DFT results

According to r²SCAN, TaMn (110) [Pm-3m] (spin-unpolarized) has a surface energy of 3.32 J/m².

According to r²SCAN, Sc5Tl2O2 (001) [P4/mmm] has a surface energy of 1.29 J/m².

According to r²SCAN, CaTa3ON5 (111) [Iba2] has a surface energy of 1.27 J/m².

At the r²SCAN level, Zn2BeO3 (110) [Cmc21] shows a surface energy of 1.26 J/m².

At the r²SCAN level, AlSn6O8 (110) [F-43m] shows a surface energy of 0.54 J/m².

According to r²SCAN, YTaPt2Sn2 (101) [I-42d] has a surface energy of 1.80 J/m².

At the PBEsol level, VTc2Si (102) [P4/mmm] shows a surface energy of 2.72 J/m².

At the r²SCAN level, the (01-11) surface of Pb2CdS3 [P-3m1] shows a surface energy of 0.35 J/m².

According to r²SCAN, IrB (21-30) [P-6m2] has a surface energy of 2.17 J/m².

At the r²SCAN level, Li6LaAs3 (0001) [R-3m] (remark: may be polar) shows a surface energy of 0.70 J/m².

According to r²SCAN, Na2HfO3 (10-1) [C2/m] has a surface energy of 0.86 J/m².

At the r²SCAN level, the (116) surface of Mg5ZnSn6Sb12 [I-4] shows a surface energy of 0.49 J/m².

At the r²SCAN level, KVCl6 (133) [C2/c] shows a surface energy of 0.08 J/m².

At the r2SCAN+U level, the (0001) surface of ZnMnO3 [R-3] shows a surface energy of 0.65 J/m².

At the r2SCAN+rVV10 level, the (11-24) surface of InPb2Bi [P-6m2] (remark: perhaps lowered by a distortion) shows a surface energy of 0.44 J/m².

At the r2SCAN+rVV10 level, CsNdCuTe3 (132) [Cmcm] shows a surface energy of 0.41 J/m².

According to r²SCAN, Cs3Al3Ti4SiO16 (110) [P-42m] has a surface energy of 1.00 J/m².

At the r²SCAN level, the (134) surface of Mg2AsI6Br [P-1] shows a surface energy of 0.10 J/m².

At the r2SCAN+rVV10 level, the (11-2) surface of PbSnGe2Te4 [Cm] shows a surface energy of 0.40 J/m².

According to r²SCAN, VO2 (101) [C2/m] has a surface energy of 0.56 J/m².

At the r²SCAN level, Bi2Ti2O7 (331) [Fd-3m] shows a surface energy of 0.63 J/m².

According to r²SCAN, MoP (10-11) [P-6m2] has a surface energy of 2.11 J/m².

At the r²SCAN level, Ag2HgGeS4 (101) [I-42m] shows a surface energy of 0.32 J/m².

According to PBEsol, ReRuAl (100) [P4mm] has a surface energy of 3.14 J/m².